Simulation summary

Formula	Space group	Theory	Result
trigonal CaCu$_{2}$S$_{2}$	P$\bar{3}$m1	the study of doping limits (r²SCAN+rVV10, against HSE06's band edges)	n-type doping limit below the CBM 1.577 eV; E$_{pin}$(p-type) − E$_{VBM}$ -0.55 eV
LiAlS2	Pna21	the study of doping limits (r²SCAN, against HSE06's band edges)	n-type doping limit below the CBM 1.12 eV; E$_{pin}$(p-type) − E$_{VBM}$ 0.94 eV; higher of the two doping limits, each measured into the gap from its band edge 1.12 eV
tetragonal CuZn$_{2}$GaTe$_{4}$	I$\bar{4}$2m	the study of doping limits (r²SCAN+rVV10, against HSE06's band edges)	n-type doping limit below the CBM 0.91 eV; E$_{pin}$(p-type) − E$_{VBM}$ 0.05 eV
8H-SiC	P63mc	the study of doping limits (r²SCAN+rVV10, against HSE06's band edges)	n-type doping limit below the CBM -1.84 eV; E$_{pin}$(p-type) − E$_{VBM}$ -0.67 eV; higher of the two doping limits, each measured into the gap from its band edge -0.67 eV
Ruddlesden–Popper NaPrTiO$_{4}$	-	the study of doping limits (r²SCAN, against HSE06's band edges)	n-type doping limit below the CBM -0.44 eV; E$_{pin}$(p-type) − E$_{VBM}$ 1.65 eV
antifluorite Na$_{2}$O	-	the study of doping limits (r²SCAN, against HSE06's band edges)	n-type doping limit below the CBM -0.47 eV; E$_{pin}$(p-type) − E$_{VBM}$ 0.05 eV
trigonal BaSr$_{2}$O$_{3}$	P$\bar{3}$m1	the study of doping limits (r²SCAN, against HSE06's band edges)	n-type doping limit below the CBM -0.11 eV; E$_{pin}$(p-type) − E$_{VBM}$ 0.45 eV
monoclinic Zn$_{2}$TeS	Cm	the study of doping limits (r²SCAN+rVV10, against HSE06's band edges)	n-type doping limit below the CBM 0.23 eV; E$_{pin}$(p-type) − E$_{VBM}$ -0.62 eV; min(n-type doping limit below CBM, p-type doping limit above VBM) -0.62 eV
tetragonal KAlSe$_{2}$	I4/mcm	the study of doping limits (r²SCAN, against HSE06's band edges)	n-type doping limit below the CBM 1.49 eV; E$_{pin}$(p-type) − E$_{VBM}$ -0.31 eV
orthorhombic SiSe	Cmc2$_{1}$	the study of doping limits (r²SCAN+rVV10, against HSE06's band edges)	n-type doping limit below the CBM -0.31 eV; E$_{pin}$(p-type) − E$_{VBM}$ -1.33 eV
zinc-blende MgS	-	the study of doping limits (r²SCAN, against HSE06's band edges)	n-type doping limit below the CBM -0.62 eV; E$_{pin}$(p-type) − E$_{VBM}$ 0.57 eV
trigonal Bi$_{4}$CdTe$_{7}$	P$\bar{3}$m1	the study of doping limits (r²SCAN+rVV10, against HSE06's band edges)	n-type doping limit below the CBM 0.22 eV; E$_{pin}$(p-type) − E$_{VBM}$ 0.36 eV
monoclinic SrAs$_{3}$	C2/m	the study of doping limits (r²SCAN, against HSE06's band edges)	n-type doping limit below the CBM -0.38 eV; E$_{pin}$(p-type) − E$_{VBM}$ -0.51 eV
chalcopyrite AgGaS$_{2}$	I$\bar{4}$2d	the study of doping limits (r²SCAN, against HSE06's band edges)	n-type doping limit below the CBM 0.61 eV; E$_{pin}$(p-type) − E$_{VBM}$ -0.15 eV; min(n-type doping limit below CBM, p-type doping limit above VBM) -0.15 eV
kesterite ZnAg2GeS4	-	the study of doping limits (r²SCAN+rVV10, against HSE06's band edges)	n-type doping limit below the CBM 0.64 eV; E$_{pin}$(p-type) − E$_{VBM}$ 0.26 eV
rhombohedral LuAuO$_{2}$	R$\bar{3}$m	the study of doping limits (r²SCAN, against HSE06's band edges)	n-type doping limit below the CBM 1.91 eV; E$_{pin}$(p-type) − E$_{VBM}$ -0.88 eV